- ordered Hf₀.₅Zr₀.₅PdGe (space group No. 31): PBEsol cell volume per atom 16.6 Å³ per atom
- Sr₂SnTiO₆ (strontium tin titanium oxide) (space group No. 225): rigid-ion Morse (force field) cell volume per atom 12.7 Å³ per atom
- Fe4CoNiSn6 (space group Immm): r²SCAN (remark: doubtful) cell volume per atom 18.1 Å³ per atom
- Ti2VAu (space group Ama2): PBEsol cell volume per atom 15.2 Å³ per atom